Calculated properties

Calculations on a free-standing (100) film of 6 cation layers cut from antipolar orthorhombic (Pbca) ZrO2 (indexed on a 10.1 × 5.3 × 5.1 Å cell, 2×1 cell, bare) with one-shot HSE06 on r2SCAN+rVV10 orbitals and geometries (remark: not checked against measurements; the k-mesh can miss a band edge) yield an ionization energy averaged over both surfaces of 8.66 eV, an electron affinity χ (two-surface average) of 3.45 eV and a calculated VBM–CBM gap (counting any surface states) of 5.22 eV. With r2SCAN+rVV10, we obtain for a substrate-free HfO2 film with a thickness of 4 cation layers, cut parallel to the (010) plane of the polar Pca21 crystal (polar axis c, with 2 × (O replaced by 2 F) on each face per 26 Å² cell) (remark: not checked against measurements; it may have no barrier to the lower form; only metastable; the k-mesh can miss a band edge) an ionisation potential referenced to the higher of the two faces' vacuum levels of 9.94 eV, an IP (surface with the lower vacuum level) of 7.63 eV, an electron affinity Eea of the termination with the higher vacuum energy of 5.21 eV, a lower-vacuum-level-side electron affinity of 2.90 eV and a calculated VBM–CBM gap (counting any surface states) of 4.72 eV.